Calculated properties

Compound	Space group	Method	Result
PaOCl	C2/m	r2SCAN+rVV10	electrons per atom (filled shells, Cl 3p) 5.3; band centre from the valence band top (filled shells, Cl 3p) -5.53 eV
intermetallic Ba<sub>2</sub>Pd<sub>2</sub>Sn	C2/c	r2SCAN	electrons per atom (filled shells, Sn 5p) 3.4; band centre from the Fermi level (filled shells, Sn 5p) -2.14 eV
TlPu<sub>2</sub>Cl<sub>6</sub> (thallium plutonium chloride)	C2/m	r2SCAN+U	electrons per atom (filled shells, Tl 6s) 2.0; band centre from the valence band top (filled shells, Tl 6s) -6.16 eV; electrons per atom (filled shells, Tl 6p) 0.5; electrons per atom (filled shells, Pu 6d) 1.1; band centre from the valence band top (filled shells, Pu 6d) -5.49 eV; electrons per atom (filled shells, Pu 5f) 5.6
CaNiAgGe2	I-4m2	r2SCAN	electrons per atom (filled shells, Ge 4p) 3.4; band centre from the Fermi level (filled shells, Ge 4p) -3.12 eV